| compound | symmetry | system | method | ∫(ρ↑ − ρ↓) dV over the atom's Voronoi cell [electrons] | atomic s spin population ρs (PAW sphere) [electrons] | d-projected spin magnetization within the atom's PAW sphere [electrons] |
|---|---|---|---|---|---|---|
| monoclinic HfO2 | P21/c | Ta on Hf's site next to Zr on Hf's site, charge 0, spin 1/2, about C1 symmetry, nucleus: Hf with 7 O at 2.04 to 2.25 Å, 3.42 Å from the atom with the most spin | hybrid DFT (HSE06) | 0.008 | 0.001 | 0.007 |